Simulation summary

crystal	system	theory	remark	isotropic ²⁷Al hyperfine coupling a [MHz]	axial ²⁷Al hyperfine coupling b (A∥ = a + 2b) [MHz]
w-aluminium nitride	pair made of a Ge substitutional on Al and a Si substitutional on Al, charge +1, spin 1/2, about Cs symmetry, nucleus: Al with 4 N at 1.88 to 1.90 Å, 6.21 Å from the atom with the most spin, mean of 2 alike	HSE06	this charge is never the stable one; rough, as it's sensitive to the k-mesh; the isotropic part lacks core polarization	9.34	0.18